With r2SCAN molecular dynamics, we obtain for the recoil ejection of Mo from the surface of Mo(110), with half a layer of O in threefold hollows (2×1) (kick along the outward normal to the Mo atom, which has 10 Mo-Mo and 1 Mo-O bonds to the surface and lies 1.20 Å below the highest atom, 1.12 nm² cell at 0 K, one trajectory after a recoil of 9.246 eV) an E$_{kin}$,⊥ of the Mo atom at 122.28 fs of 1.27 eV, an E$_{kin}$,⊥ of the Mo atom at 161.28 fs of 0.75 eV, an E$_{kin}$,⊥ of the Mo atom at 206.28 fs of 0.49 eV and an E$_{kin}$,⊥ of the Mo atom at 260.28 fs of 0.37 eV.